Simulation summary

Within DFT (r2SCAN), YPt3Si [I4mm] is found to have a formation enthalpy of -1.17 eV per atom. Within DFT (r2SCAN), YHfPt2 [P21/m] is found to have a Fermi-level density of states of 0.42 per eV per atom. Within DFT (r2SCAN), Ta4CoP [P4/mcc] is found to have a CIELAB lightness L* of 80, a CIELAB a* of 0.00, a b* coordinate in CIELAB colour space of 0.00 and a CIE 1976 a,b chroma of 0.00. Within DFT (r2SCAN), La2Pd4GaGe3 [P-4m2] is found to have an EFG Vzz (La) of 3.46 ×10²¹ V/m², a ηQ(La) of 0.58, a modulus of the lanthanum nuclear quadrupole coupling e²Qq/h of 17.3 MHz, a highest pure quadrupole resonance frequency of lanthanum of 3.57 MHz, an EFG Vzz (Ga) of -5.37 ×10²¹ V/m² and a ηQ(Ga) of 0.00.